DFT results

Formula & Symmetry & System & Method & Remark & Result \\
\hline
ordered Mg0.25Cd0.5Zn0.25Te & #160 & phosphorus-for-tellurium substitution (next to 1 Cd and 3 Zn), 1 in 16 & PBEsol+D3(BJ) & doubtful: it includes the strain energy of another functional's geometry & energy of substitution 1.4 eV \\
ordered Mg0.25Zn0.75S & #8 & mercury-for-zinc substitution (site 1 of 3), 1 in 12 & vdW-DF3-opt2 & - & energy of substitution 1.5 eV \\
K6MnTe4 & #186 & neutral vacancy on the tellurium sublattice (8-fold site), 44-atom cell & WC & - & calculated largest gap near EF 0.883 eV; calculated energy gap between occupied and unoccupied states 0.333 eV \\
Ca3MgO4 & Cmmm & In substituting for Mg, 1 in 4 & HSE06 & - & calculated largest gap near EF 3.035 eV; calculated energy gap between occupied and unoccupied states 0.671 eV; total magnetic moment per cell 1 Bohr magnetons; largest atomic spin magnetic moment 0.383 Bohr magnetons \\
MgSnPAs & #24 & germanium-for-arsenic substitution, 1 in 8 & PBEsol+SOC & - & total magnetic moment per cell 0.924 Bohr magnetons; largest atomic spin magnetic moment 0.232 Bohr magnetons; highest atom-resolved orbital moment mL in absolute value 0.002 Bohr magnetons \\
La2PdCu & #38 & - & r2SCAN & - & lattice constant a 4.638 angstrom; b-axis length 3.980 angstrom; cell parameter along the c axis 11.05 angstrom; theoretical density 7.291 g/cc; nearest-neighbor distance averaged over all atoms 2.957 angstrom; smallest interatomic separation 2.852 angstrom \\
CoPt2Pd & #166 & (11-20)-oriented surface, 4.1 Å film & HSE12 & - & calculated energy gap 0.0 eV \\
Ti2AgAu3Ga2 & P4mm & - & PBEsol & - & ΔEf -0.2 eV/atom \\